Computed values

Bi4GeTe6S (P-3m1), electrons by HSE06 + spin-orbit coupling -> highest power factor over relaxation time (with a coefficient of at least 100 microvolt per K, 600 K) 5.2 ×10¹⁰ W/(m K² s), highest power factor over relaxation time (with a coefficient of at least 100 microvolt per K, 900 K) 12 ×10¹⁰ W/(m K² s)
ordered Ge0.5Si0.5O2 (P3121), holes by r2SCAN + spin-orbit coupling (remark: The holes are so heavy that they may hop rather than move in bands, which the calculation assumes) -> highest power factor over relaxation time (300 K) 13 ×10¹⁰ W/(m K² s), highest power factor over relaxation time (600 K) 13 ×10¹⁰ W/(m K² s)